- gaseous V(NtBu)F3, name: (tert-butylimido)trifluorovanadium: ωB97X-D3(BJ) d(V–N) 1.579 Å, centre-to-ligand V–F distance 1.742 Å, smallest F–V–F bond angle 111 °, widest F–V–F angle 112 °, smallest angle subtended at vanadium by its fluorine and nitrogen neighbours 107 °, ∠(F–V–N)_max 108 °